DFT results

## Ru(0001) surface with a 1/4 ML p(2×2) oxygen adlayer in hcp hollow sites, surface Ru atom (bonded to O and 9 Ru, and to Ge of the adsorbate; 1.1 Å below the adsorbate-free surface's top heavy atom) beside reacted GeH4 (split into GeH3 (on Ru) and H (on Ru)), 0.99 nm⁻² coverage
r²SCAN+rVV10 results
remark: other products may be lower
bond distance R(Ru–O): 2.02 Å
smallest bond length d(Ru–Ru): 2.56 Å
longest Ru-Ru bond distance: 2.86 Å
length of the Ru-Ge bond to the adsorbed species: 2.89 Å